DFT results

| Compound | System | Method | Remark | ⁶⁷Zn quadrupolar coupling constant C_Q [MHz] | Electric field gradient asymmetry parameter |
|---|---|---|---|---|---|
| low-density amorphous InGaZnO4 (5.24 g/cm³) | Zn atom (with a share of the trapped electrons; neighbours O at 2.01, 2.18 and 2.45 Å; nearest metal Ga at 2.50 Å; 1.44 Å from the defect) at an O vacancy (charge 0; the missing O was bonded to 2 Ga and 1 Zn; nearest metals Zn at 1.4 Å, Ga at 1.7 Å, Ga at 2.8 Å, Ga at 3.6 Å and In at 3.7 Å) | HSE06 on r2SCAN geometries | such values missed their lab check; a learned potential made the glass | -31.0 | 0.80 |